Computed values

RPBE predicts that a single Cr atom adsorbed at a close-packed step of Ag(100) (remark: the same calculation in r2SCAN+rVV10 missed its lab check on barriers) has a hopping barrier on the upper terrace of 0.418 eV, a hopping barrier along the step's foot of 0.270 eV, a barrier for descending the step by a hop, from its upper edge of 0.569 eV, a Ehrlich-Schwoebel barrier by a hop (descent saddle less terrace saddle) of 0.188 eV, a barrier for descending the step by exchange, from its upper edge of 0.296 eV and a Ehrlich-Schwoebel barrier by exchange (descent saddle less terrace saddle) of -0.084 eV.
PBEsol predicts that a single Ti adatom at an A step (with a square microfacet) of Mg(0001) (remark: the same calculation in r2SCAN+rVV10 missed its lab check on barriers; the adatom is metastable, as it's lower once it enters or rearranges the surface) has a hopping barrier on the upper terrace of 0.030 eV, a hopping barrier along the step's foot of 0.310 eV, a barrier for descending the step by a hop, from its upper edge of 0.605 eV, a Ehrlich-Schwoebel barrier by a hop (descent saddle less terrace saddle) of 0.575 eV, a barrier for descending the step by exchange, from its upper edge of 0.058 eV and a Ehrlich-Schwoebel barrier by exchange (descent saddle less terrace saddle) of 0.028 eV.
r²SCAN+rVV10 predicts that a single Hf adatom at a close-packed step of fcc Co(100) (remark: this method missed its lab check on barriers; the adatom is metastable, as it's lower once it enters or rearranges the surface) has a hopping barrier on the upper terrace of 0.350 eV, a hopping barrier along the step's foot of 0.171 eV, a barrier for descending the step by a hop, from its upper edge of 0.950 eV, a Ehrlich-Schwoebel barrier by a hop (descent saddle less terrace saddle) of 0.670 eV, a barrier for descending the step by exchange, from its upper edge of 0.531 eV and a Ehrlich-Schwoebel barrier by exchange (descent saddle less terrace saddle) of 0.251 eV.